Simulation summary

compound & space group & theory & result \\
\hline
orthorhombic CaVO3 & - & DFT (r2SCAN) & calculated energy band gap 0.00 eV \\
LiZnTiWO6 & P-1 & r²SCAN+rVV10 & density 6.47 g/cm^3; formation energy with respect to competing phases 43 meV per atom; cohesive energy 5.87 eV/atom \\
MnNiSn & F-43m & DFT (r2SCAN) & bulk modulus 102 GPa \\
InAsSe3 & Cm, no. 8 & r²SCAN+rVV10 & calculated energy band gap 0.70 eV \\